| Crystal | Space group | System | Method | Remark | Result |
|---|---|---|---|---|---|
| Li$_{2}$CoNiO$_{4}$ | Imma, No. 74 | - | DFT-r2SCAN | - | computed E$_{g}$ sampled on the k-grid (possibly larger than the full-zone gap, set to 0 when less than 0.1 eV) 0.00 eV |
| Al$_{7}$Ga$_{2}$P$_{3}$As$_{6}$ | Cm, No. 8 | uniaxially strained by -3% along [100] | HSE06@PBE | - | computed bandgap energy 1.71 eV |
| ZrNb$_{2}$N$_{3}$ | Immm, No. 71 | +2% (001) biaxial strain | DFT (LDA) | - | N(E) within ~0.2 eV of E$_{F}$ 0.392 states/eV per atom |
| ordered Cd$_{0.875}$Zn$_{0.125}$Se | P3m1, No. 156 | - | PET-OMat-S (machine-learned potential) | without LO-TO splitting | highest-frequency Γ mode without LO–TO splitting 206 cm-1 |
| AgAuO | Cmme, No. 67 | - | DFT-PBEsol | - | lattice parameter a 6.359 angstrom; lattice parameter b 7.606 angstrom; cell length c 4.244 angstrom; crystallographic density D$_{x}$ 10.38 g cm⁻³; mean NN distance 2.034 angstrom; min. Au–1NN distance 1.996 angstrom |
| Zr$_{3}$V$_{2}$N$_{5}$ | R-3m, No. 166 | under 15 GPa | MS2 | - | N(E) within ~0.2 eV of E$_{F}$ 0.460 states/eV per atom |
| ordered InP$_{0.5}$Sb$_{0.5}$ | R3m, No. 160 | (11-20)-plane biaxial strain: +1.6%, cell clamped out of plane | DFT-PBEsol | - | mean NN distance 2.645 angstrom; min. P–1NN distance 2.573 angstrom; longest P bond length in the first coordination shell 2.673 angstrom |
| GeSi5N8 | Pm | -3% biaxial strain in the (001) plane | GFN1-xTB (tight binding) | - | m$_{h}$* (harmonic average over directions) 2.005 m_e; total energy per atom referenced to zero strain 21.47 meV per atom; mean in-plane stress (negative in compression) -10.16 GPa |
| rhombohedral Sb | - | -1.5% (0001) biaxial strain | DFT-PBEsol | - | softest optical mode frequency at q = 0 (negative if unstable) 104.0 cm-1 |
| GeSc2S2Te2 | - | sheet, +2% biaxial strain in its plane | DFT-HSE06 | doubtful | work function Φ 5.01 eV |
| TaWC$_{2}$ | P3m1, No. 156 | - | DFT-r2SCAN | - | volume per atom 13.4 Å^3/atom |
| Al$_{2}$Ga$_{4}$P$_{3}$As$_{3}$ | P1, No. 1 | -3% strain along the [010] axis, no transverse cell relaxation | HSEsol | - | computed E$_{g}$ (direct) 2.210 eV |
| Sr2NbTiO6 | P4/mmm | +1.5% biaxial strain in the (110) plane | PET-OMAD-S (machine-learned potential) | - | total energy per atom referenced to zero strain 5.621 meV per atom; mean in-plane stress (negative in compression) 4.700 GPa |
| ordered Ga$_{0.5}$Al$_{0.5}$P | P-4m2, No. 115 | +3% strain along the [100] axis, no transverse cell relaxation | rev-vdW-DF2 | - | total energy per atom referenced to zero strain 8.746 meV per atom; uniaxial stress (+ tensile, − compressive) 4.341 GPa |
| ordered Sn$_{0.5}$Ge$_{0.5}$O$_{2}$ | P2$_{1}$/c, No. 14 | -0.8% (001) biaxial strain | HSE06@PBE | - | computed E$_{g}$ (direct) 2.758 eV |
| Pb4SSeTe2 | Pmm2 | -1.6% biaxial strain in the (001) plane | DFT-HSE06 | - | computed E$_{g}$ (direct) 0.793 eV |